First-principles data

compound & symmetry & case & theory & cleavage energy [J/m²] \\
\hline
WMo₃ReS₁₀ & Cm & isolated sheet, thickness of 2 layers & rVV10 & 0.50 \\
Zr₂NbTe₆ & C2/m & isolated sheet, thickness of 2 layers & r2SCAN+D3(BJ) & 0.39 \\
LaTlI & P3̄m1 & isolated sheet, thickness of 2 layers & HSE06+D3 & 0.15 \\
MoVS₃Se & Pm & isolated sheet, thickness of 2 layers & r2SCAN+D3(BJ)-ATM & 0.35 \\
Pt₃PdSe₈ & R3̄m & isolated sheet, thickness of 2 layers & r2SCAN+D3(BJ)-ATM & 0.29 \\
InGaSe₂ & Pmm2 & isolated sheet, 1L & vdW-DF2 & 0.22 \\
SnSe₂ & R3̄m & isolated sheet, thickness of 5 layers & HSE06+D3 & 0.21 \\
Ta₂S & P4/nmm & isolated sheet, 1L & rVV10 & 0.70 \\
NbSn2PtS8 & P2/m & sheet, 1 layer & r2SCAN+D3(BJ)+SOC & 0.33 \\
Zr₄TaS₁₀ & C2/m & isolated sheet, 1L & r2SCAN+D3(BJ) & 0.37 \\
YSiTe3 & P-31m & sheet, 3 layers & rVV10 & 0.35 \\
Li2H6PtO6 & P-3 & sheet, 2 layers & MACE-MPA-0+D3(BJ) (machine-learned potential) & 0.86 \\
HfZr₂S₃Se₃ & R3 & isolated sheet, thickness of 2 layers & HSE06+D3 & 0.25 \\
GaAl₂Te₃ & C2/m & isolated sheet, thickness of 2 layers & r2SCAN+D3(BJ) & 0.24 \\
InCrS₃ & Cmc2₁ & isolated sheet, 1L & r2SCAN+rVV10 & 0.35 \\
HfSn₄SSe₉ & Cm & isolated sheet, thickness of 2 layers & PET-MAD-S 1.6+D3(BJ) (machine-learned potential) & 0.32 \\